Computed values

1. K3ZrTa2O9 (space group P-3m1), V_Ta^{0}, periodic cell with 30 atoms: optB86b-vdW electronic DOS in a window of about ±0.4 eV centered on the Fermi energy 0.394 states/eV per atom
2. SrNi4SbAs2 (space group P4/mmm), Sr_i^{0}, 32-atom cell, chemical potentials of the pure elements: HSE06 (remark: doubtful: it includes the strain energy of another functional's geometry) energy of formation 2.19 eV
3. Ir2RhCo3 (space group P3m1): vdW-DF-C09 electronic DOS in a window of about ±0.2 eV centered on the Fermi energy 1.205 states/eV per atom, spin polarization near the Fermi level -27.03 %, largest on-site spin moment 1.657 μB
4. Sr2In3GaO8 (space group R-3m): PBEsol Hill-averaged shear modulus G_H 30.98 GPa, Young's modulus E in the Hill approximation 85.97 GPa, maximum zone-centre vibrational frequency of the computational cell 602.6 cm-1, enthalpy of mixing ΔH_mix from the Fd-3m end members SrIn2O4 and SrGa2O4 6.294 meV/atom, Voigt-Reuss-Hill Poisson ratio ν_VRH 0.388, polycrystalline longitudinal elastic wave velocity v_l 5.341 km/s
5. Sc3RuPt2, (10-10) surface slab, thickness ≈ 12 Å, indexed as {211} in the underlying cubic cell, Pd substituted for the outermost Pt: PBEsol theoretical band gap 0.00 eV
6. HfTiGe4 (space group C2/m), Zr_Ti, 1/6 substitution: HSE06 electronic DOS in a window of about ±0.4 eV centered on the Fermi energy 0.394 states/eV per atom
7. magnesium orthosilicate (space group Fd-3m), Sc_Mg, 1/8 substitution: r²SCAN M_tot per cell 1 μB, largest on-site spin moment 0.467 μB
8. Ga5NAs4 (space group Imm2), V_Ga^{0} (next to 2 N), periodic cell with 30 atoms: LDA electronic DOS in a window of about ±0.4 eV centered on the Fermi energy 0.251 states/eV per atom
9. ScZrTaO6 (100) (space group P42nm), d_slab = 9.6 Å: HSE06 theoretical band gap 5.21 eV
10. 6R-tantalum diselenide (space group R3m), Y_Ta (site 1 of 2), 1/8 substitution: optB88-vdW (remark: doubtful: it includes the strain energy of another functional's geometry) substitutional energy -1.70 eV
11. Nb3B2 (space group P4/mbm): PBEsol formation energy from the elements -0.71 eV per atom
12. WRh5 (space group P-62m), Rh_W^{0}, Rh-rich case, periodic cell with 36 atoms: PET-OMAD-S (machine-learned potential) energy of formation -0.06 eV